Calculated properties

Calculations on the point defect Cr_Ti (site 1 of 2) in D024 TiPd₃ [P6₃/mmc] (substituted fraction x = 1/12) with MACE-MPA-0 (machine-learned potential) yield an energy of substitution of 2.04 eV.
With GGA-PBEsol, we obtain for ilmenite-type sodium manganese trichloride (remark: doubtful) a harmonic mean of the directional hole effective masses of 4.178 m₀.
With r²SCAN, we obtain for a (001)-oriented orthorhombic MgInBr₃ surface [Pnma] (t_film = 7.6 Å) an ionization potential of 6.35 eV.
With PET-MAD-S 1.6 (machine-learned potential), we obtain for a (010)-oriented orthorhombic In₂Al surface [Fddd] (t_film = 9.7 Å) an E_surf of 0.50 J m⁻².
With r²SCAN, we obtain for tetragonal Ta₂Nb₅Pd [I4/mmm] a density of states within about 0.4 eV of the Fermi energy of 0.983 states/eV per atom.
With r²SCAN+D3(BJ), we obtain for monoclinic Ag₂BiF₈ [C2/m] (remark: doubtful: it includes the strain energy of another functional's geometry) an enthalpy of formation of -1.67 eV/atom.
Calculations on FeGa2Se4 [I-42m] with TM yield a density of states within about 0.4 eV of the Fermi energy of 0.204 states/eV per atom, a spin polarization near the Fermi level of -58.59 % and a maximum atom-resolved spin moment of 3.222 Bohr magnetons.
Calculations on the point defect W_V (site 2 of 4) in trigonal Nb₃V₈Al [P3m1] (substituted fraction x = 1/24) with HSE06 yield a density of states within about 0.4 eV of the Fermi energy of 0.787 states/eV per atom.